Simulation summary

A surface Hf atom (bonded to 6 O, and to O of the adsorbate; 1.8 Å below the adsorbate-free surface's top heavy atom; one of 2 alike) beside reacted hexafluoroacetylacetone (enol) (split into C5HF6O2 (on Hf) and H (on O)) on surface-hydroxylated m-HfO2(-111) (2.3 OH_t and 2.3 OH_br per nm²) (surface concentration Γ = 0.76 nm⁻²) was studied in HSE06 ΔSCF on r2SCAN+rVV10 geometries (remark: its lab check passed, but had no case like this; other products may be lower; less sure for a transition metal in a compound), where its Hf 4f7/2 BE shift from the substrate signal equals 0.16 eV.
A Hf atom (in C2H6HfO2; bonded to 2 O, and to 3 O of the surface) of the adsorbed product of the step O-H* + O-Hf(OMe)3* → (O)2Hf(OMe)2* + MeOH (earlier: Hf(OMe)4 monomer binds at O-H and loses OMe as MeOH) on a-SiO2 functionalized with OH at 4.1 groups/nm² (surface concentration Γ = 0.69 nm⁻²) was studied in PBEsol ΔSCF on r2SCAN+rVV10 geometries (remark: not checked against measurements; one small patch, and a learned potential made the glass; the surface is metastable, as it has a lower form; the product may have lower forms; less sure for a transition metal in a compound), where its core-level Hf 4f7/2 binding-energy shift (relative to Hf bonded to 4 O in gaseous Hf(OMe)4) equals 0.93 eV.